Calculated properties

- monoclinic HAlTeO5 (C2/c): HSE06 hybrid DFT density 4.178 g/cm³, mean distance to the nearest neighbour 1.602 Å, lattice constant a 7.582 Å, lattice constant b 7.728 Å, lattice constant c 7.346 Å, β of the conventional cell 119.5 °
- Hf4C3N (Cmmm): HSE06 hybrid DFT (remark: doubtful: it includes the strain energy of another functional's geometry) formation energy -1.37 eV per atom
- GaSbSeTe2 (C2): HSE06 hybrid DFT calculated band gap 0.00 eV
- tetragonal BaAgAl6 (P4/mmm), fixed BaAgZn6 cell: SOGGA calculated band gap 0.00 eV
- tetragonal MnFe3Ni12 (P4/mmm): TM density of states within about 0.4 eV of the Fermi level 0.714 states/eV per atom, spin polarisation near the Fermi level -48.74 %, largest spin moment on one atom 3.347 μB
- tetragonal NbCo3Si5 (I-4m2): DFT (PBEsol) volume 13.3 Å³ per atom
- tetragonal Tl2CdPbS4 (I-42m): DFT (PBEsol) shear modulus (Hill average) 13.63 GPa, Young's modulus (Hill average) 35.68 GPa, elastic constant C11 49.77 GPa, elastic constant C12 16.68 GPa, elastic constant C13 17.77 GPa
- double perovskite LiLa2NbO6, +0.5% [001] uniaxial strain: DFT (PBEsol) volume 12.7 Å³ per atom
- rhombohedral SrPtI6 (R-3m): HSE06+D3 calculated band gap 1.09 eV
- hexagonal MgTl2P2 (P63/mmc): MS1 volume 24.1 Å³ per atom
- tetragonal MoAg4 (I4/mmm), fixed MoPt4 cell: PBEsol+D3(BJ)-ATM (remark: doubtful) density of states within about 0.2 eV of the Fermi level 0.397 states/eV per atom
- rhombohedral CsRb2Ag3As2 (R-3m), under biaxial strain of -4.5% in the (0001) plane: DFT (PBEsol) volume 28.1 Å³ per atom
- orthorhombic C2HgN2S2 (Cmce): mBEEF calculated smallest direct gap 2.224 eV
- rhombohedral CrGaB2O6 (R-3), +0.75% [0001] uniaxial strain: DFT (PBEsol) lattice constant a 4.575 Å, lattice constant c 14.28 Å, density 4.608 g/cm³, mean distance to the nearest neighbour 1.505 Å, shortest distance from Cr to its first shell of neighbours 1.991 Å, longest distance from Cr to its first shell of neighbours 1.991 Å
- cubic Rb2MgCdF6 (Fm-3m): r2SCAN meta-GGA (remark: doubtful: two programs disagree under PBEsol) hole mass (harmonic mean over directions) 8.559 m_e
- trigonal YCuP2Se6 (P-31c): r²SCAN+D3(BJ) electron effective mass 0.75 electron masses